r2SCAN gives an O atom (bonded to 1 In and 2 Ga; 3.77 Å from the defect) at an O vacancy (charge +2; the missing O was bonded to 2 Ga and 1 Zn; nearest metals Ga at 2.1 Å, Ga at 2.7 Å, Zn at 2.7 Å, Ga at 3.4 Å and Zn at 3.9 Å) in amorphous InGaZnO4 (cooled at 270 K/ps) (remark: such values missed their lab check; a learned potential made the glass) a ¹⁷O C_Q of 5.62 MHz and an asymmetry parameter of the nuclear quadrupole interaction of 0.64. r2SCAN gives the polar Pca2₁ phase of ZrO2 with 6.25 cat.% Er and compensating vacancies on 1.56% of O sites ((111)-oriented film, ε = +2% (biaxial), one Zr30Er2O63 special quasirandom structure, monodomain, x1 along the long cell axis, x3 along P referenced to fluorite) (remark: not checked against measurements) a d33,eff of a clamped film along the film normal of 1.24 pm/V. r2SCAN-D4//ωB97X-D3(BJ) predicts that the dissociative attachment process e + AsH(SiH3) → H + As(SiH3)⁻ in the gas phase (remark: not checked against measurements) has a thermochemical threshold at 0 K of 1.32 eV. ωB97X-D3(BJ) predicts that the gas-phase ligand exchange Cu(dmap)2 + BH3 → CuH(dmap) + BH2OCH(CH2N(CH3)2)(CH3) (dmap: 1-dimethylamino-2-propoxide) has an internuclear separation of the reacting Cu–O bond in the first reactant of 1.88 Å, a Mayer bond index for the Cu-O bond that reacts in the first reactant of 1.17, a Hirshfeld charge of Cu in the first reactant of 0.57 e, a R_B–H (reacting bond in reactant 2) of 1.20 Å, a Mayer bond order of the reacting B-H bond in the second reactant of 0.98 and a Hirshfeld charge on B in the second reactant of 0.18 e. optB86b-vdW gives a 5-layer stack of GaSe in AbbA BccB CaaC AbbA BccB stacking (stacking listed bottom to top, anions in uppercase) (remark: not checked against measurements) a lattice constant (fixed at the monolayer value) of 3.773 Å, a layer-layer binding energy per vdW interface of 18.74 meV/Å², an electrostatic potential of the top vacuum region relative to the bottom one of -93.9 mV and an out-of-plane 2D polarization (positive upward) of -0.831 pC/m. optB88-vdW//rev-vdW-DF2 predicts that Ni(CH3NC(CH3)NCH2)(Me-amd) adsorbed on Ni/Si-terminated NiSi(111) (Me-amd: N,N'-dimethylacetamidinate) (remark: the same calculation in rev-vdW-DF2 missed its lab check) has a ΔE_form (ref. Ni(s), CH4(g), NH3(g), H2(g)) of 4.86 eV. RPBE//r2SCAN+rVV10 gives the reaction H* + H* → H2(g) (recombinative desorption) at neighbouring atoms of two dimers in one row (Ge-H and Ge-H) on otherwise clean Si(001)-2×1, with its top two layers of Ge (surface cell area 2.36 nm²) (remark: r2SCAN+rVV10 missed its lab check on barriers; the reference surface relaxed to a lower form) an E_act of 1.21 eV and an Ea,rev (from adsorbed products) of 0.77 eV. PBEsol ΔSCF on r2SCAN geometries predicts that interstitial Pt in β-Si3N4 (space group P63/m) (charge -2, atom: N with 3 Si at 1.71 to 1.77 Å, 3.0 Å from the defect) (remark: such values missed their lab check) has a nitrogen 1s core-electron binding energy minus its value at the same site in the defect-free lattice of -1.25 eV and a N 1s core-level shift with respect to the site-averaged pristine bulk value of -1.15 eV. rev-vdW-DF2 predicts that gaseous Zr(C14H20OSi2)Br2 (C14H20OSi2 has SMILES C[Si](C)(O[Si](C)(C)[c-]1cccc1)[c-]1cccc1) (from the crystal with space group P21/c, 4 formula units per primitive cell) has a magnitude of the molecular dipole of 4.19 D, a Zr-Br bond length (avg.) of 2.597 Å and a Zr-C bond length (avg.) of 2.533 Å. transition-state theory on r2SCAN+rVV10 gives the reaction [C4H9O3P]H* + Ru(EtCp)(dmpd) → [C4H9O3P]Ru(EtCp)* + Hdmpd (Ru(EtCp)(dmpd) = (2,4-dimethylpentadienyl)(ethylcyclopentadienyl)ruthenium) at a full inhibitor layer of butylphosphonic acid (bound by BuPO3H2 → PC4H10O3* + ½ H2; 5.6 per nm²), less one molecule per cell, on clean (100) surface of TiN (1.78 nm² supercell, gas pressure 10 Pa) (remark: not checked against measurements; from a constrained structure, not a true saddle; with estimated vibrations) an Arrhenius activation energy at 250 °C, relative to the adsorbed state of 4.13 eV, a log10 of the prefactor of the reaction from the adsorbed state in s⁻¹ at 250 °C of 13.6, a log10 k_fwd (k_fwd in s⁻¹, adsorbed reactant) at 250 °C of -26.2 and a log10 of the reaction probability at 250 °C of -40.0. r2SCAN+rVV10 predicts that the reaction [CH3S]* + Mo(CO)6 → [CH3S]Mo(CO)5* + CO at a full inhibitor layer of methanethiol (bound by MeSH → CH3S* + ½ H2; 8.1 per nm²) on bare tungsten(110) (1.48 nm² surface unit cell) (remark: not checked against measurements; a higher saddle may lie on the way; from a constrained structure, not a true saddle) has a transition-state energy relative to the separated reactants of 2.51 eV and a surface reaction barrier starting from the adsorbed state of 2.95 eV. HSE06 ΔSCF on r2SCAN+rVV10 geometries predicts that a Hf atom (in ClHf; bonded to Cl, and to 3 O of the surface) of the adsorbed product of the step O-H* + (O)2HfCl2* → (O)3HfCl* + HCl (earlier: HfCl4 binds at O-H and loses Cl as HCl, then the grafted group loses Cl as HCl to another O-H) on hydroxylated α-Al2O3(0001), with 15.3 bridging OH per nm² (coverage 0.73 per nm²) (remark: not checked against measurements; the product may have lower forms; less sure for a transition metal in a compound) has a Hf 4f7/2 CLS relative to Hf coordinated to 4 Cl in an isolated HfCl4 molecule of -4.11 eV.